{"compound": "monoclinic Sc4Sb2AsTe", "space_group": "P2/m", "system": "Ti_{Sc} defect (next to 2 As, 3 Sb and 1 Te), site fraction 1/16", "method": "DFT-PBEsol", "substitutional energy [eV]": 1.46}
{"compound": "trigonal Sn5Ge5Si2", "space_group": "P3m1", "system": "Sb_{Ge} defect (site 1 of 5), site fraction 1/15", "method": "TM", "remark": "doubtful: it includes the strain energy of another functional's geometry", "substitutional energy [eV]": 0.53}
{"compound": "delta-Pd2Al3", "space_group": "P-3m1", "system": "Pb substituting for Al (11-fold site), 1 in 27", "method": "SevenNet-0 (machine-learned potential)", "substitutional energy [eV]": 1.69}
{"compound": "rhombohedral Rh4BaO8", "space_group": "R-3m", "system": "P_{O} defect (site 1 of 2), site fraction 1/16", "method": "r²SCAN+rVV10", "substitutional energy [eV]": 1.89}
{"compound": "hexagonal AuSrSi", "space_group": "P-6m2", "system": "Pb_{Si} defect, site fraction 1/8", "method": "TM", "remark": "doubtful: it includes the strain energy of another functional's geometry", "substitutional energy [eV]": 0.45}
{"compound": "monoclinic AgGeTaO5", "space_group": "C2/c", "system": "Mg_{Ag} defect, site fraction 1/4", "method": "r²SCAN+rVV10", "remark": "doubtful: it includes the strain energy of another functional's geometry", "substitutional energy [eV]": -2.63}
{"compound": "trigonal Ti6CO2", "space_group": "P-31m", "system": "N_{O} defect, site fraction 1/6", "method": "DFT-PBEsol", "substitutional energy [eV]": 1.66}
{"compound": "orthorhombic CoSe2", "space_group": "Pnnm", "system": "Al_{Co} defect, site fraction 1/8", "method": "DFT-r2SCAN", "substitutional energy [eV]": -0.58}
{"compound": "monoclinic Ga8TeSe5S2", "space_group": "Pm", "system": "Pb_{Ga} defect (site 1 of 8), site fraction 1/32", "method": "r²SCAN+D3(BJ)", "substitutional energy [eV]": 1.83}
{"compound": "Mg3Rh3Bi", "space_group": "R-3m", "system": "Ge substituting for Bi, 1 in 4", "method": "DFT-PBEsol", "substitutional energy [eV]": -1.08}
{"compound": "trigonal AlGaIn2As4", "space_group": "P3m1", "system": "Mg_{In} defect (site 1 of 2), site fraction 1/8", "method": "PET-OMAD-S (machine-learned potential)", "substitutional energy [eV]": -0.15}
{"compound": "Ru3PtAl4", "space_group": "Pmmm", "system": "Cd substituting for Al (next to 6 Al and 8 Ru), 1 in 16", "method": "DFT-r2SCAN", "remark": "doubtful", "substitutional energy [eV]": 3.00}
{"compound": "tetragonal HgBeS2", "space_group": "P-4m2", "system": "Al_{Hg} defect, site fraction 1/8", "method": "DFT-r2SCAN", "substitutional energy [eV]": -0.96}
{"compound": "tetragonal CuO", "space_group": "P42/mmc", "system": "Si_{O} defect, site fraction 1/16", "method": "r²SCAN+rVV10", "substitutional energy [eV]": 3.12}
{"compound": "rhombohedral perovskite CuLaO3", "system": "F_{O} defect, site fraction 1/24", "method": "DFT-HSE06", "remark": "doubtful: the cells may differ in a second way, such as a distortion that only some of them made, so their differences needn't come from the stated change", "substitutional energy [eV]": -3.71}
{"compound": "hexagonal PbO", "space_group": "P63mc", "system": "Bi_{Pb} defect (site 2 of 2), site fraction 1/16", "method": "rVV10", "substitutional energy [eV]": 0.87}
{"compound": "monoclinic Sn3Ge3Si", "space_group": "Cm", "system": "As_{Sn} defect (site 5 of 6), site fraction 1/18", "method": "DFT-r2SCAN", "substitutional energy [eV]": 0.56}
{"compound": "orthorhombic AgAu5Pd2", "space_group": "Pbam", "system": "Cu_{Ag} defect, site fraction 1/4", "method": "DFT-PBEsol", "substitutional energy [eV]": 0.09}
{"compound": "MgZrRh", "space_group": "Pnma", "system": "Cu substituting for Rh, 1 in 8", "method": "DFT-HSE06", "substitutional energy [eV]": 1.78}
{"compound": "orthorhombic Pt3CoLa2Ge4", "space_group": "C222", "system": "Au_{Pt} defect (4-fold site), site fraction 1/9", "method": "PET-OMat-S (machine-learned potential)", "substitutional energy [eV]": 0.92}
{"compound": "monoclinic Al3Ga2O8", "space_group": "C2/m", "system": "N_{O} defect (site 1 of 3), site fraction 1/16", "method": "DFT-r2SCAN", "substitutional energy [eV]": 5.74}
{"compound": "trigonal RuNa2F6", "space_group": "P-31m", "system": "Mg_{Na} defect, site fraction 1/6", "method": "BEEF-vdW", "remark": "doubtful: it includes the strain energy of another functional's geometry", "substitutional energy [eV]": -1.87}
{"compound": "tetragonal ZnBeGe2As4", "space_group": "I-42m", "system": "Sn_{As} defect, site fraction 1/16", "method": "SevenNet-l3i5 (machine-learned potential)", "substitutional energy [eV]": 0.93}
{"compound": "LaYAgCu", "space_group": "P4mm", "system": "Cd substituting for Cu, 1 in 8", "method": "DFT-r2SCAN", "substitutional energy [eV]": -0.26}